Ca2CdO3 (calcium cadmium oxide) (Immm)
functional: PBEsol
transverse speed of sound in a polycrystal: 3.650 km/s
elastic Debye temperature: 509.7 K

Na2ScCl5 (P4/mmm)
functional: HSE06
calculated smallest direct gap: 4.738 eV

fergusonite LuNbO4, under biaxial strain of +2% in the (001) plane
functional: PBEsol0+SOC
lowest optical phonon at the zone centre (negative if imaginary): 104.5 cm⁻¹

NaSmO2 (sodium samarium oxide) (I4_1/amd)
functional: HSE06
net moment: 1.25 μB/atom

TiPt4Al intermetallic (Cmmm), under biaxial strain of +2% in the (001) plane
functional: HSE06
lowest optical phonon at the zone centre (negative if imaginary): 54.93 cm⁻¹

Cd5ZnSSe5 (R3)
functional: r²SCAN+rVV10
calculated band gap: 1.27 eV

InGa5AlSb7 (indium gallium aluminum antimonide) (R3m)
functional: PBEsol
remark: without LO-TO splitting
top optical phonon: 316 cm-1

TiNBr (R-3m), uniaxial strain ε = -2% along [11-20]
functional: r²SCAN+D3(BJ)
lowest optical phonon at the zone centre (negative if imaginary): 82.83 cm⁻¹

BaSr2CaTe4 (barium strontium calcium telluride) (Cmmm)
functional: PBEsol+D3(BJ)-ATM
static permittivity: 11.6

Ta2P3 (P-6m2), on the lattice of Mo2P3
functional: PET-MAD-S 1.6 (machine-learned potential)
lowest optical phonon at the zone centre (negative if imaginary): 105.1 cm⁻¹

Ga7N5As2 (R3m)
functional: HSE06
density of states within about 0.4 eV of the Fermi level: 0.087 states/eV per atom

InGaV2O8 (indium gallium vanadium oxide) (C2/m)
functional: SCAN+rVV10
energy of mixing from InVO4 and GaVO4 in the Cmcm structure: -1.874 meV/atom

Sc6O (scandium oxide) (P-31m), under 0.5 GPa pressure
functional: SCAN+rVV10
density of states within about 0.2 eV of the Fermi level: 1.420 states/eV per atom

W2CrMo3 intermetallic (Amm2)
functional: rev-vdW-DF2
remark: doubtful: it includes the strain energy of another functional's geometry
energy of mixing from WCr2 and WMo2 in the I4/mmm structure: 34.30 meV/atom

ZrNi2Cu3 intermetallic (P6/mmm)
functional: PET-OMat-S (machine-learned potential)
bulk modulus: 149 GPa

Ta4NiIr7 (C2/m)
functional: MACE-MPA-0 (machine-learned potential)
energy of formation: -0.61 eV/atom